crystal, symmetry, case, theory, total spin magnetic moment of the cell [μ_B], maximum atom-resolved spin moment [μ_B]
MoI3, Pmmn, "neutral Mo interstitial, 32-atom cell", r²SCAN+rVV10, 0.000, 2.287